With DFT-r2SCAN, we obtain for a (101̄0)-oriented Ba₇Sr₄Ca surface in P3̄m1, #164 (11.7 Å thick film) a ⟨d_NN⟩ of 4.140 Å, a height difference between the highest and lowest nuclei in the film of 9.915 Å and a shortest interatomic distance d_min of 4.069 Å.

Calculations on a (101̄0)-oriented Ni₇Cu₂ surface in P6̄2m, #189 (11.7 Å thick film) with DFT-PBEsol yield a ⟨d_NN⟩ of 2.367 Å, a height difference between the highest and lowest nuclei in the film of 9.946 Å and a shortest interatomic distance d_min of 2.334 Å.